Calculated properties

crystal  symmetry  functional  result
Mg3Pt2Ag  P4/mmm  r²SCAN  CIELAB lightness L* 86; CIELAB a* (+ red, − green) 3; b* 5; chroma in the CIE L*a*b* colour space 6
Ti4AlCN2  P63/mmc  r²SCAN  unscreened free-carrier plasma energy ħω_p 2.07 eV; minimum principal-axis bare plasma energy ħω_p,min 1.65 eV; position of the lowest plasmon resonance 13.87 eV; solar absorptance αs (opaque) 43 %; daylight transmittance of a 10 nm film 21 %; width of the hyperbolic frequency range 0.00 eV
Sr3Y4S8  C2/m  r2SCAN+rVV10  unscreened free-carrier plasma energy ħω_p 3.36 eV; minimum principal-axis bare plasma energy ħω_p,min 3.08 eV; position of the lowest plasmon resonance 1.61 eV; width Δ(ħω) of the transparency band above the plasmon 2.11 eV; solar absorptance αs (opaque) 67 %; daylight transmittance of a 10 nm film 93 %
MoFe2Ni9  P4/mmm  r²SCAN  ρλ product along the least favorable axis 29.5 ×10⁻¹⁶ Ω m²; transport spin polarisation 32 %
RbNa2AgF8  P-1  HSE06  theoretical band gap 2.3 eV
Pt2InGa  P21/m  r²SCAN  ratio of absorption cross-section to particle volume for a small sphere suspended in water at wavelengths of 400 to 700 nm 16 μm²/μm³; ratio of absorption cross-section to particle volume for a small sphere suspended in water at wavelengths of 700 to 1350 nm 7.0 μm²/μm³
Am3O3S  R-3  r²SCAN  absolute local spin moment on Am including SOC 5.36 μB; total spin moment M_spin with spin–orbit coupling (SOC) 18.51 μB per formula unit
SrZr2Se4  Cmcm  r2SCAN+rVV10  interband part of Im ε(ω) at a photon energy of 3 eV 7.3; interband part of Im ε(ω) at a photon energy of 5 eV 8.2